Calculated properties

unmodified ZrO2(001) in the monoclinic phase, ordered monolayer of the alcohol C4H10O (R-OH → RO* + H*, R = butyl, H* on a surface anion), 2.48 molecules per nm², 2 per cell by BEEF-vdW on rev-vdW-DF2 geometries (remark: this kind of calculation missed its lab check; such changes were mostly too negative; the surface may rebuild to a lower form) → change in work function on coating (the step in the vacuum level, with no band bending) -0.95 eV
bare Ir(111) substrate, ordered monolayer of the phosphonic acid C8H19O3P (R-PO(OH)2 → RPO3* + H2, R = octyl), 5.24 molecules per nm², 1 per cell by BEEF-vdW on rev-vdW-DF2 geometries (remark: this kind of calculation missed its lab check; such changes were mostly too negative) → change in work function on coating -1.83 eV